DFT results

## Ti3ZrO8 (space group I-42m)
DFT-PBEsol results
volume: 10.1 Å³ per atom